Calculations on the reaction Cu* + ZrCl4(g) → [1 Zr in Cu's place, with 3 Cl adsorbed]* + CuCl(g) at a top Cu atom (originally bonded to 1 O) on (111)-oriented Cu2O with a clean surface (1.24 nm² surface cell) with rev-vdW-DF2//r²SCAN+rVV10 (remark: not checked against measurements; a state may be metastable) yield an energy change of the conversion reaction of -1.18 eV.
Calculations on the reaction Ti* + TaF5(g) → [1 Ta in Ti's place, with 1 F adsorbed]* + TiF4(g) at a top Ti atom (originally bonded to 5 O) on bare rutile TiO2(110) (1.15 nm² cell) with HSE06-D3(BJ)//r²SCAN+rVV10 (remark: not checked against measurements; sensitive to the slab's thickness) yield an energy change of the conversion reaction of -0.84 eV.